Simulation summary

1. cyclo[CH2CH2CH2CH2CH2CH2]_ads → cyclo[CH2CH2CH2CH2CH2CH]_ads + H_ads at the molybdenum (111) surface: harmonic transition-state theory on optB88-vdW//rev-vdW-DF2 (remark: the same calculation in rev-vdW-DF2 missed its lab check on barriers) log10 of the forward rate constant in s⁻¹ at 200 °C 7.4, log10 of the forward rate constant in s⁻¹ at 300 °C 8.3, log10 of the forward rate constant in s⁻¹ at 400 °C 8.9, lg(k_rev/s⁻¹) at 300 °C, site-normalised, unit coverages 6.2, reactive sticking coefficient at 300 °C (log10) -1.1
2. dissociation of adsorbed CH3C(O)NCH into adsorbed CH3C(O)NC and H on Ru(0001): harmonic transition-state theory on rev-vdW-DF2 (remark: this method missed its lab check on barriers) log10 of the forward rate constant in s⁻¹ at 200 °C 9.0, log10 of the forward rate constant in s⁻¹ at 300 °C 9.8, log10 of the forward rate constant in s⁻¹ at 400 °C 10.4, lg(k_rev/s⁻¹) at 300 °C, site-normalised, unit coverages 6.1